Computed values

At the r2SCAN level, CaV4O5 (I4/m) shows a net magnetic moment μ of 0.0 Bohr magnetons per atom.

According to r²SCAN+rVV10, orthorhombic CsCuCrF$_6$ (Imma) has a spin polarisation of the current along its most favourable direction of 0.0 %, a max. AM spin splitting of 0.00 eV and an average AM spin splitting of 0.000 eV.

According to PBE, orthorhombic KNaMgTe$_2$ (Ima2) has a modulus of rigidity of 5 GPa and an E of 13 GPa.

According to r²SCAN+rVV10, CuSO4 (Cmcm) has a net magnetic moment μ of 0.0 Bohr magnetons per atom.

According to r2SCAN, tetragonal La$_3$Ta$_2$N$_6$ (I4/mmm) has a theoretical band gap of 0.0 eV.

At the r²SCAN+rVV10 level, hexagonal RbBeAs (P6$_3$/mmc) shows an E$_{form}$ of -0.5 eV per atom.

According to r2SCAN, Al₁₂Mg₁₆Sm (I-43m) has a crystallographic density D$_x$ of 2.49 g/cc, an E$_{compound}$ − E$_{competing}$ phases of 5 meV atom⁻¹ and a DOS at the Fermi level of 0.43 per eV per atom.

According to HSE06, Na2ThF6 (P321) has a theoretical band gap of 9.1 eV.

At the r²SCAN+rVV10 level, Co₂KS₄Tc (Cm) (remark: the magnetic order is undecided) shows a largest local moment of 1.37 Bohr magnetons, a saturation magnetisation μ_0M_s of 0.12 T and a magnitude of the spin polarization at the Fermi level of 100 %.

According to r2SCAN, Cu2FeGeS4 (I-42m) has an E$_{form}$ of -0.5 eV per atom.

At the r2SCAN level, orthorhombic Cs$_2$HfSe$_3$ (Cmcm) shows an atomic volume of 38 Å³/atom.

According to r²SCAN+U, hexagonal Cs$_2$CoO$_3$ (P$\bar{6}$m2) has a crystallographic density D$_x$ of 3.43 g/cc and an E$_{compound}$ − E$_{competing}$ phases of 155 meV atom⁻¹.